DFT results

According to DFT (r2SCAN), MgPd₈Sb₂ (Immm, No. 71) has an average QTAIM charge of Mg of 1.61 e, an average QTAIM charge of Pd of -0.36 e and an average QTAIM charge of Sb of 0.64 e.